crystal & symmetry & case & theory & calculated energy gap [eV] \\
\hline
SnSiO$_4$ & Cmmm, #65 & -2% biaxial strain in the (001) plane & DFT (PBE) & 2.48 \\
NbRuNiSi2 & I-4m2 & - & DFT (PBEsol) & 0.00 \\
Al$_2$SeS & - & sheet, +0.75% biaxial strain in its plane & DFT (r2SCAN) & 2.38 \\
Cs4HfSnCl12 & R-3m & +3% biaxial strain in the (10-10) plane & DFT (PBE) & 2.98 \\
Ag11CuSn4 & Fmm2 & - & DFT (PBEsol) & 0.00 \\
PbGeSi$_2$O$_8$ & C2/m, #12 & - & HSE06@PBE & 3.12 \\
GaAlNP & R3m, #160 & on the lattice of GaAlNAs & DFT (LDA) & 0.00 \\
Sb2AlAs3 & P3m1 & - & DFT (r2SCAN) & 0.00 \\